Calculated properties

Ba₂ZrTiO₆ (P4mm), neutral vacant O site (next to 1 Ti and 1 Zr), 30-atom cell by DD-PBE0 -> theoretical electronic gap between occupied and empty levels 0.000 eV, largest local spin magnetic moment μ_spin 0.245 Bohr magnetons
Ca₄FeO₅ (I4/m) by MACE-MPA-0 (machine-learned potential) -> volume 13.5 Å³/atom
Cs₂ScAgF₆ (Fm3̄m) by DFT (PBEsol) -> mass per unit volume 4.989 g/cm^3, ⟨dNN⟩ 2.291 Å, lattice parameter a 8.918 Å, Cs–neighbour distance averaged over the 12 closest atoms 3.160 Å
Zr8C3N2 (C2/m), (110) surface, 5.6 Å film by DFT (r2SCAN) -> surface formation energy 2.16 J/m²
Mg₅La₄Y(110) surface (P4/mmm), 11.0 Å film by r2SCAN+SOC (remark: doubtful) -> electronic DOS in a window of about ±0.2 eV centered on the Fermi energy 1.133 states/eV per atom
hexagonal GeSb₄Te₇ (P3̄m1) by N12-SX -> theoretical largest gap near EF 0.548 eV, theoretical electronic gap between occupied and empty levels 0.548 eV; vs expt.: GeSb4Te7 (amorphous): optical gap = 0.5 eV (film, optical transmission)
Rh₂NiAl₃ (P4/mmm), neutral vacant Al site (8-fold site), 24-atom cell, from the pure elements by hybrid DFT (HSE06) (remark: doubtful: it includes the strain energy of another functional's geometry) -> formation energy 2.84 eV
CuNiV₂O₇ (Cc) by DFT (PBEsol) -> volume 13.0 Å³/atom